Computed values

With r2SCAN+rVV10, we obtain for Ca2RuSi2(010) (C2/m) (8.5 Å film) a density of states N(E) averaged over approximately EF ± 0.2 eV of 0.442 states/eV per atom.

Calculations on YScNi2Zn (Imm2) with SOGGA yield a density of states N(E) averaged over approximately EF ± 0.2 eV of 0.683 states/eV per atom.

With N12, we obtain for CuAl11(100) (C2/m) (14.5 Å film) a density of states N(E) averaged over approximately EF ± 0.2 eV of 0.439 states/eV per atom.

With BEEF-vdW, we obtain for a (010)-oriented film of PtAg3 (about 8 Å thick ({110} on the underlying cubic axes), with Au for the outermost Ag) a density of states N(E) averaged over approximately EF ± 0.2 eV of 0.294 states/eV per atom.

Calculations on W5Mo4(100) (C2/m) (4.7 Å film) with HSE06 yield a density of states N(E) averaged over approximately EF ± 0.2 eV of 0.860 states/eV per atom.

With HSE06, we obtain for a (100)-oriented film of CaIr2GaSi (about 8 Å thick (on the ordered crystal's own axes), with Sr for the outermost Ca) (remark: doubtful) a density of states N(E) averaged over approximately EF ± 0.2 eV of 0.312 states/eV per atom.

Calculations on Ta2Ru(110) (P4/mmm) (6.7 Å film) with BEEF-vdW (remark: doubtful) yield a density of states N(E) averaged over approximately EF ± 0.2 eV of 1.083 states/eV per atom.

Calculations on the (10-10) surface of Sc3IrO (R-3c) (3.5 Å film) with GGA-PBEsol yield a density of states N(E) averaged over approximately EF ± 0.2 eV of 0.796 states/eV per atom.

With optPBE-vdW, we obtain for SrPdSi3(100) (I4mm) (8.5 Å film) (remark: doubtful) a density of states N(E) averaged over approximately EF ± 0.2 eV of 0.372 states/eV per atom.

With HISS, we obtain for a (110)-oriented film of TiV2Mo (about 9 Å thick, with Zr for the outermost Ti) a density of states N(E) averaged over approximately EF ± 0.2 eV of 0.972 states/eV per atom.

Calculations on Ti6Ta2Mo(11-20) (P-3) (7.8 Å film) with r2SCAN+SOC yield a density of states N(E) averaged over approximately EF ± 0.2 eV of 1.250 states/eV per atom.

With r²SCAN, we obtain for TiCo(010) (Pnma) (8.1 Å film) a density of states N(E) averaged over approximately EF ± 0.2 eV of 0.750 states/eV per atom.

Calculations on ScNi2Zn (P4/mmm) with r²SCAN yield a density of states N(E) averaged over approximately EF ± 0.2 eV of 0.394 states/eV per atom.

With v2-sregTM, we obtain for TaW4Ir5(110) (P4/mmm) (5.9 Å film) a density of states N(E) averaged over approximately EF ± 0.2 eV of 0.961 states/eV per atom.

With TASK, we obtain for WRu3Al2 (P4/mmm) a density of states N(E) averaged over approximately EF ± 0.2 eV of 0.472 states/eV per atom.

Calculations on HfTiTa2Ge2 (I4mm) with r2SCAN+SOC yield a density of states N(E) averaged over approximately EF ± 0.2 eV of 0.444 states/eV per atom.

With r2SCAN+D3(BJ)-ATM, we obtain for the (110) surface of Rh2ZnGe (P4/mmm) (8.5 Å film) (remark: doubtful) a density of states N(E) averaged over approximately EF ± 0.2 eV of 0.411 states/eV per atom.

Calculations on In5Bi(10-10) (R32) (9.9 Å film) with r2SCAN+SOC (remark: doubtful: the cells may differ in a second way, such as a distortion that only some of them made, so their differences needn't come from the stated change) yield a density of states N(E) averaged over approximately EF ± 0.2 eV of 0.357 states/eV per atom.

With HSE06, we obtain for the (11-20) surface of Pt3NiAl5 (P3m1) (4.1 Å film) (remark: doubtful) a density of states N(E) averaged over approximately EF ± 0.2 eV of 0.441 states/eV per atom.

Calculations on Pd8Al2Sb(100) (C2/m) (6.6 Å film) with optB88-vdW yield a density of states N(E) averaged over approximately EF ± 0.2 eV of 0.502 states/eV per atom.

Calculations on ZrPt2Si2(100) (P4/nmm) (5.8 Å film) with HSE06 yield a density of states N(E) averaged over approximately EF ± 0.2 eV of 0.398 states/eV per atom.

Calculations on the (100) surface of CaMnRuSi2 (I-4m2) (6.0 Å film) with HSE06 yield a density of states N(E) averaged over approximately EF ± 0.2 eV of 0.413 states/eV per atom and a largest local magnetic moment (spin contribution) of 4.016 μB.

With r²SCAN, we obtain for Al2B3As3Sb2(010) (Imm2) (3.7 Å film) (remark: doubtful: the cells may differ in a second way, such as a distortion that only some of them made, so their differences needn't come from the stated change) a density of states N(E) averaged over approximately EF ± 0.2 eV of 0.313 states/eV per atom.

Calculations on Ta5W2(0001) (R-3m) (6.5 Å film) with HISS yield a density of states N(E) averaged over approximately EF ± 0.2 eV of 0.921 states/eV per atom.